* 2×1-reconstructed Si(100) with each dimer atom terminated by one H, reaction Si-H* + HfCp(NMe2)3 → Si-NMe2* + HfH(C5H5)(NMe2)2 (ligand's swap with surface hydrogen), 1.18 nm² surface cell: r²SCAN+rVV10 length of the newly formed Si-N bond in the product 1.73 Å
* β-Si3N4(0001) with 6.0 surface NH2 and 6.0 surface NH species per square nanometre, reaction N-H* + Si(nPr)(OMe)3 → N-Si(nPr)(OMe)2* + MeOH (first ligand exchange), 1.50 nm² surface cell: r²SCAN+rVV10 length of the newly formed Si-N bond in the product 1.70 Å